Task: estimate the r2SCAN+rVV10 result for Mg₅Te₄S (I-4m2).
Answer: binding energy of a hydrogen-like donor 80.7 meV, orbital radius of a hydrogen-like donor 12.4 Å and static permittivity that screens a point charge 7.3

Task: estimate the r2SCAN+rVV10 result for silver mercury gallium sulfide (AgHg₂GaS₄) (Pmn2₁).
Answer: binding energy of a hydrogen-like donor 6.0 meV, orbital radius of a hydrogen-like donor 80.6 Å and static permittivity that screens a point charge 14.9

Task: estimate the DFT (r2SCAN) result for cesium gallium oxide (Cs₃GaO₃) (C2/m).
Answer: binding energy of a hydrogen-like donor 47.1 meV, orbital radius of a hydrogen-like donor 11.9 Å and static permittivity that screens a point charge 14.1

Q: What does DFT (r2SCAN) give for MgHfN2 (I41/amd)?
A: The binding energy of a hydrogen-like donor is 2.9 meV, the orbital radius of a hydrogen-like donor is 56.4 Å and the static permittivity that screens a point charge is 42.8.

Q: What does DFT (r2SCAN) give for Sr₃B₂N₄ (Pm-3m)?
A: The binding energy of a hydrogen-like donor is 37.7 meV, the orbital radius of a hydrogen-like donor is 13.2 Å and the static permittivity that screens a point charge is 14.4.

Task: estimate the DFT (r2SCAN) result for barium zinc oxide (Ba₂ZnO₃) (C2/c).
Answer: binding energy of a hydrogen-like donor 21.3 meV, orbital radius of a hydrogen-like donor 17.8 Å and static permittivity that screens a point charge 18.7

Q: What does DFT (r2SCAN) give for silver zinc indium sulfide (AgZn₂InS₄) (I-42m)?
A: The binding energy of a hydrogen-like donor is 30.1 meV, the orbital radius of a hydrogen-like donor is 26.1 Å and the static permittivity that screens a point charge is 9.2.

Task: estimate the DFT (r2SCAN) result for calcium tin oxide (Ca₂Sn₃O₈) (C2/m).
Answer: binding energy of a hydrogen-like donor 83.4 meV, orbital radius of a hydrogen-like donor 9.7 Å and static permittivity that screens a point charge 9.0